Computed values

At the r²SCAN+rVV10 level, one triplet O2 molecule in Si40O40N18C10H14 model of amorphous SiOCN with 11 at.% hydrogen (remark: not checked against measurements; the glass is a bond-switching model; the search can miss sites where the gas takes an electron or reacts) shows a median over 5 cells of the minimum solution energy (relative to the free gas, negative if bound) of -0.31 eV and a ΔE_sol with ZPE (most stable site, relative to the free gas, < 0 if bound, median of 5 cells) of -0.29 eV.
According to r²SCAN on r²SCAN+rVV10 geometries, one Ar atom in a-Al3O3N (remark: not checked against measurements; a learned potential made the glass) has a median over 5 cells of the minimum solution energy (relative to the free gas, negative if bound) of 2.25 eV.
According to rev-vdW-DF2 on r²SCAN+rVV10 geometries, one Xe atom in organosilica glass (SiCOH) with Si:CH3 = 3:2 (model composition Si27C18O45H54) (remark: not checked against measurements; the glass is a bond-switching model) has a median over 5 cells of the minimum solution energy (relative to the free gas, negative if bound) of -0.18 eV.
At the r²SCAN on r²SCAN+rVV10 geometries level, one Ar atom in a-TiO2 (remark: not checked against measurements; a learned potential made the glass) shows a median over 5 cells of the minimum solution energy (relative to the free gas, negative if bound) of 1.36 eV.
According to PBE0-D3(BJ) on r²SCAN+rVV10 geometries, one H2 molecule in hydrogenated amorphous carbon with 36 atomic percent hydrogen (simulated as C96H54) (remark: not checked against measurements; the glass is a bond-switching model) has a median over 5 cells of the minimum solution energy (relative to the free gas, negative if bound) of -0.14 eV.
According to rev-vdW-DF2 on r²SCAN+rVV10 geometries, one CO2 molecule in organosilicate glass (SiCOH) with one methyl group to each Si (modelled as Si22C22O33H66) (remark: not checked against measurements; the glass is a bond-switching model) has a median over 5 cells of the minimum solution energy (relative to the free gas, negative if bound) of -0.30 eV.
At the rev-vdW-DF2 on r²SCAN+rVV10 geometries level, one Kr atom in densified amorphous SiO2 (remark: not checked against measurements; the glass is a bond-switching model) shows a median over 5 cells of the minimum solution energy (relative to the free gas, negative if bound) of 0.35 eV.
At the PBE0-D3(BJ) on r²SCAN+rVV10 geometries level, one H2O molecule in hydrogenated a-SiCN containing 21 atom % H (Si46N32C26H28 supercell) (remark: not checked against measurements; the glass is a bond-switching model; for the intact gas, which may also react with the glass) shows a median over 5 cells of the minimum solution energy (relative to the free gas, negative if bound) of -0.70 eV.
According to r²SCAN on r²SCAN+rVV10 geometries, one H2 molecule in amorphous hydrogenated silicon carbide (a-SiC:H) containing 42 at.% hydrogen (Si40C44H60 model) (remark: not checked against measurements; the glass is a bond-switching model) has a median over 5 cells of the minimum solution energy (relative to the free gas, negative if bound) of 0.00 eV.
According to r²SCAN on r²SCAN+rVV10 geometries, one N2 molecule in organosilicate glass (SiCOH) with one methyl group to three Si (modelled as Si30C10O55H30) (remark: not checked against measurements; the glass is a bond-switching model; in some cells a structure isn't fully relaxed) has a median over 5 cells of the minimum solution energy (relative to the free gas, negative if bound) of -0.05 eV.
According to rev-vdW-DF2 on r²SCAN+rVV10 geometries, one H2O molecule in hydrogen-free a-SiOC containing 9 at.% carbon (Si42C10O64 cell) (remark: not checked against measurements; the glass is a bond-switching model; for the intact gas, which may also react with the glass) has a median over 5 cells of the minimum solution energy (relative to the free gas, negative if bound) of -0.74 eV.
According to r²SCAN+rVV10, one Cl2 molecule in P2O5-SiO2 glass with an atomic ratio Si:P of 8:1 (model composition Si32P4O74) (remark: not checked against measurements; the glass is a bond-switching model) has a median over 5 cells of the minimum solution energy (relative to the free gas, negative if bound) of -0.44 eV and a ΔE_sol with ZPE (most stable site, relative to the free gas, < 0 if bound, median of 5 cells) of -0.41 eV.
According to PBE0-D3(BJ) on r²SCAN+rVV10 geometries, one NH3 molecule in organosilicate glass (SiCOH) with CH2 as a quarter of its bridges (modelled as Si32C16O48H32) (remark: not checked against measurements; the glass is a bond-switching model) has a median over 5 cells of the minimum solution energy (relative to the free gas, negative if bound) of -0.50 eV.
According to rev-vdW-DF2 on r²SCAN+rVV10 geometries, one He atom in amorphous Si2N2O (remark: not checked against measurements; a learned potential made the glass) has a median over 5 cells of the minimum solution energy (relative to the free gas, negative if bound) of 0.01 eV.
At the r²SCAN on r²SCAN+rVV10 geometries level, one H2O molecule in a-HfAl2O5 (remark: not checked against measurements; a learned potential made the glass; for the intact gas, which may also react with the glass; in some cells counted from a lower form of the glass) shows a median over 5 cells of the minimum solution energy (relative to the free gas, negative if bound) of -0.29 eV.
At the r²SCAN+rVV10 level, one H2 molecule in hydrogenated a-SiCN containing 39 atom % H (Si36N22C28H54 supercell) (remark: not checked against measurements; the glass is a bond-switching model) shows a median over 5 cells of the minimum solution energy (relative to the free gas, negative if bound) of -0.12 eV and a ΔE_sol with ZPE (most stable site, relative to the free gas, < 0 if bound, median of 5 cells) of -0.06 eV.